Calculated properties

DFT (PBEsol) run on trigonal PbSi5C6 [P3m1], (10-10) in-plane biaxial strain of +1.6% finished: lattice constant c = 16.01 Å, density = 4.939 g/cm³, mean distance to the nearest neighbour = 1.922 Å, shortest distance from C to its first shell of neighbours = 1.848 Å, longest distance from C to its first shell of neighbours = 1.954 Å, strain normal to the (10-10) plane = -0.594 %
DFT (PBEsol) run on rhombohedral ordered Ge0.6Si0.4 [R3m], (100) in-plane biaxial strain of -1.5% finished: lattice constant c = 47.59 Å, density = 4.285 g/cm³, mean distance to the nearest neighbour = 2.386 Å, shortest distance from Si to its first shell of neighbours = 2.373 Å, longest distance from Si to its first shell of neighbours = 2.410 Å, strain normal to the (100) plane = 0.709 %